r2SCAN+SOC gives hole-type charge carriers in Ag3 As1 Ca2 O6 [C2/m] a highest power factor over relaxation time (300 K) of 13 ×10¹⁰ W/(m K² s), a highest power factor over relaxation time (600 K) of 35 ×10¹⁰ W/(m K² s) and a highest power factor over relaxation time (900 K) of 52 ×10¹⁰ W/(m K² s).